Computed values

HSE06 gives La on Si's site with added H near the interface of nitrided SiO2 on the polar faces of 4H-SiC (2.9 Å into the 4H-SiC from interface 1, the Si face, (0001), of 4H-SiC against nitrided SiO2) (remark: one site in one model; not checked against measurements) a transition level above valence band of 4H-SiC (+1/0) of 0.78 eV and a transition level above valence band of 4H-SiC (0/-1) of 2.43 eV.
TASK predicts that an oxygen vacancy with F added, close to the interface between Al₂O₃ and 4H-SiC(0001) (d = 0.8 Å into a-Al₂O₃ from interface 1, 4H-SiC(0001) Si face / a-Al₂O₃) (remark: one site in one model; a metastable level in HSE06; includes a wider rearrangement of the stack; the same calculation in HSE06 missed its lab check) has a transition level above valence band of 4H-SiC (0/-1) of 2.39 eV.